formula  case  method  remark  result
amorphous InGaZnO4  reaction Zn-O + H2 → Zn-H + H-O of one molecule with one Zn-O bond, at one 1.97 Å bond picked for a low transition state, with the attacked Zn bonded to 4 O, and the leaving O to 2 Zn and 2 In at angles of 84°, 113° and 166° to the bond  r²SCAN+rVV10  a learned potential made the glass  zero-point correction ΔE_ZPE for the intact molecule adjacent to the bond before reaction (vs. isolated molecule and pristine glass) 0.12 eV
hydrogenated amorphous silicon carbon nitride (SiCN:H) with 21 at.% H (model composition Si₄₆N₃₂C₂₆H₂₈)  reaction Si-C + H2 → Si-H + H-C of one molecule with one Si-C bond, attack at the Si of one SiN2C2 unit, 2.09 Å bond picked for low saddle-point energy, leaving C attached to 1 H and 3 Si at 101°, 111° and 129° to this bond  r²SCAN+rVV10  the glass is a bond-switching model; this glass's gap and easiest reactions may be those of defects  zero-point correction ΔE_ZPE for the intact molecule adjacent to the bond before reaction (vs. isolated molecule and pristine glass) 0.18 eV; reaction-energy zero-point correction ΔZPE (free gas and pristine glass as reference) 0.31 eV
amorphous GeSe2  reaction Se-Se + H2 → Se-H + H-Se of one molecule with one Se-Se bond, at one 2.41 Å bond picked for a low transition state, with the attacked Se bonded to 1 Ge and 1 Se, and the leaving Se to 1 Se and 1 Ge at an angle of 96° to the bond  r²SCAN+rVV10  a learned potential made the glass  zero-point correction ΔE_ZPE for the intact molecule adjacent to the bond before reaction (vs. isolated molecule and pristine glass) 0.07 eV; change in zero-point energy from the isolated gas molecule and empty glass to the transition state 0.07 eV
GeS₂ with an amorphous structure  reaction S-S + HBr → S-Br + H-S of one molecule with one S-S bond, at one 2.06 Å bond picked for a low product, with the attacked S bonded to 1 S and 1 Ge, and the leaving S to 1 S and 1 Ge at an angle of 114° to the bond  r²SCAN+rVV10  a learned potential made the glass  zero-point correction ΔE_ZPE for the intact molecule adjacent to the bond before reaction (vs. isolated molecule and pristine glass) 0.02 eV; change in zero-point energy from the isolated gas molecule and empty glass to the transition state 0.07 eV; reaction-energy zero-point correction ΔZPE (free gas and pristine glass as reference) 0.07 eV
Na₂Si₂O₅ with an amorphous structure  reaction Na-O + H2 → Na-H + H-O of one molecule with one Na-O bond, at a representative 2.24 Å Na–O bond, with the attacked Na coordinated by 5 O, and the leaving O by 1 Si and 3 Na at 86°, 116° and 120° to that bond  r²SCAN+rVV10  a learned potential made the glass; other bonds change too; includes a lasting rearrangement of the glass  zero-point correction ΔE_ZPE for the intact molecule adjacent to the bond before reaction (vs. isolated molecule and pristine glass) 0.09 eV
amorphous SrTiO3  reaction Ti-O + NH3 → Ti-NH2 + H-O of one molecule with one Ti-O bond, at one 1.83 Å bond picked as typical, with the attacked Ti bonded to 5 O, and the leaving O to 2 Ti and 2 Sr at angles of 90°, 94° and 129° to the bond  r²SCAN+rVV10  a learned potential made the glass; other bonds change too  zero-point correction ΔE_ZPE for the intact molecule adjacent to the bond before reaction (vs. isolated molecule and pristine glass) 0.12 eV
GeSe with an amorphous structure  reaction Ge-Ge + H2S → Ge-SH + H-Ge of one molecule with one Ge-Ge bond, at one 2.5 Å bond picked for a low product and as typical, with the attacked Ge bonded to 3 Se and 1 Ge, and the leaving Ge to 4 Ge at angles of 82°, 107° and 112° to the bond  r²SCAN+rVV10  a learned potential made the glass  zero-point correction ΔE_ZPE for the intact molecule adjacent to the bond before reaction (vs. isolated molecule and pristine glass) 0.09 eV; change in zero-point energy from the isolated gas molecule and empty glass to the transition state 0.01 eV; reaction-energy zero-point correction ΔZPE (free gas and pristine glass as reference) 0.05 eV
SiBCN glass (H atomic fraction 8%, model stoichiometry Si₂₈B₂₄N₅₄C₈H₁₀)  reaction B-C + CH3OH → B-OCH3 + H-C of one molecule with one B-C bond, single typical site, bond length 1.6 Å, target B coordination: 2 N and 1 C, leaving C coordination: 4 B, angles to the bond at C: 108°, 118°, 119°  r²SCAN+rVV10  the glass is a bond-switching model; this glass's gap and easiest reactions may be those of defects  zero-point correction ΔE_ZPE for the intact molecule adjacent to the bond before reaction (vs. isolated molecule and pristine glass) 0.04 eV; change in zero-point energy from the isolated gas molecule and empty glass to the transition state -0.03 eV; reaction-energy zero-point correction ΔZPE (free gas and pristine glass as reference) 0.11 eV
CaMgSi₂O₆ with an amorphous structure  reaction Si-O + NH3 → Si-NH2 + H-O of one molecule with one Si-O bond, one scissile bond of 1.7 Å selected for a low-lying transition state, with 5 O around the target Si and 2 Si around the leaving O, whose other bond is at 126° to it  r²SCAN+rVV10  a learned potential made the glass; other bonds change too  zero-point correction ΔE_ZPE for the intact molecule adjacent to the bond before reaction (vs. isolated molecule and pristine glass) 0.17 eV; reaction-energy zero-point correction ΔZPE (free gas and pristine glass as reference) 0.15 eV
a-Si:H with 10 at.% H (H₁₂Si₁₀₈ model)  reaction Si-H + HBr → Si-Br + H2 of one molecule with one Si-H bond, one 1.5 Å bond picked to give a low product, attacked Si with 1 H + 3 Si and leaving H with 1 Si  r²SCAN+rVV10  a learned potential made the glass; some cells of the glass have a lower form  zero-point correction ΔE_ZPE for the intact molecule adjacent to the bond before reaction (vs. isolated molecule and pristine glass) 0.04 eV; change in zero-point energy from the isolated gas molecule and empty glass to the transition state 0.00 eV; change in zero-point energy on reaction, from the free gas and the empty glass to the reacted glass and the free by-product -0.07 eV
porous OSG low-k dielectric (SiCOH) with Si:CH3 = 3:2 (represented by Si₂₇C₁₈O₄₅H₅₄)  reaction Si-CH3 + HBr → Si-Br + CH4 of one molecule with one Si-CH3 bond, one typical bond, r = 1.84 Å, θ(Si–C–X) = 110°/111°/111°, nearest neighbors of attacked Si: 3 O and 1 C, of leaving C: 3 H and 1 Si  r²SCAN+rVV10  the glass is a bond-switching model  zero-point correction ΔE_ZPE for the intact molecule adjacent to the bond before reaction (vs. isolated molecule and pristine glass) 0.05 eV; change in zero-point energy from the isolated gas molecule and empty glass to the transition state 0.07 eV; change in zero-point energy on reaction, from the free gas and the empty glass to the reacted glass and the free by-product 0.08 eV
SiOCN glass (H atomic fraction 11%, model stoichiometry Si₄₀O₄₀N₁₈C₁₀H₁₄)  reaction Si-N + HBr → Si-Br + H-N of one molecule with one Si-N bond, one representative bond, r = 1.78 Å, attacked atom Si (neighbors O ×1, N ×2, C ×1), leaving atom N (neighbors Si ×3, angles to the bond 109°/126°)  r²SCAN+rVV10  the glass is a bond-switching model  zero-point correction ΔE_ZPE for the intact molecule adjacent to the bond before reaction (vs. isolated molecule and pristine glass) 0.03 eV
amorphous SiOC (9 at.% C, no H, modeled as Si₄₂C₁₀O₆₄)  reaction Si-C + H2S → Si-SH + H-C of one molecule with one Si-C bond, for a single site chosen for its low-energy transition state, bond length 2.05 Å, the Si under attack bound to 2 O and 2 C and the departing C to 4 Si, Si–C–Si angles to the bond 100°, 101° and 113°  r²SCAN+rVV10  the glass is a bond-switching model  zero-point correction ΔE_ZPE for the intact molecule adjacent to the bond before reaction (vs. isolated molecule and pristine glass) 0.04 eV; change in zero-point energy from the isolated gas molecule and empty glass to the transition state 0.06 eV; reaction-energy zero-point correction ΔZPE (free gas and pristine glass as reference) 0.17 eV